Computed values

According to r2SCAN + Boltzmann transport, the fcc Rh(100) surface with an added Rh layer whose lattice sites are randomly filled to a coverage of 0.5 ML (averaged over 2 independent structures, in-plane cell area 116 Å²) (remark: this method missed its lab check) has a diffuseness 1 - p of electron scattering (share of drift momentum lost, 0 if specular) of 0.871 and an added resistivity times thickness per surface of a thick film of 5.80 μΩ cm nm.
At the PBEsol + Boltzmann transport level, annealed hcp Ru(0001) surface with 7.9 randomly deposited N atoms per nm² (averaged over 2 independent structures, in-plane cell area 101 Å²) (remark: the same calculation in r2SCAN missed its lab check) shows a diffuseness 1 - p of electron scattering (share of drift momentum lost, 0 if specular) of 0.801 and an added resistivity times thickness per surface of a thick film of 5.76 μΩ cm nm.